Simulation summary

Task: estimate the WC result for the v_Ir⁰ defect in Ca₂IrB (space group R3m) (calculated in a cell of 28 atoms).
Answer: average DOS within approximately ±0.4 eV of the Fermi level 0.618 states/eV per atom

Q: What does MACE-MPA-0 (machine-learned potential) give for a sheet of AlB7N4P4 (space group Cm) (1 layer) (remark: doubtful: it includes the strain energy of another functional's geometry)?
A: The formation enthalpy is -0.31 eV atom⁻¹.

Task: estimate the r²SCAN result for the Coᵢ⁰ defect in PbCo₂F₆ (space group P-31m) (calculated in a cell of 27 atoms) (remark: doubtful: two programs disagree under PBEsol).
Answer: calculated E_LUMO − E_HOMO 0.559 eV

Task: estimate the MACE-MPA-0 (machine-learned potential) result for Sn2SO3 (space group R-3m).
Answer: modulus of rigidity (Hill average) 33.89 GPa, Young's modulus (Voigt–Reuss–Hill average) 86.42 GPa, Γ-point frequency of the computational cell's topmost phonon branch 488.6 cm-1, mixing enthalpy with respect to Fd-3m SnS₂ and Fd-3m SnO₂ 37.38 meV/atom, ν (Hill average) 0.275 and longitudinal wave velocity of the polycrystalline aggregate 4.609 km s⁻¹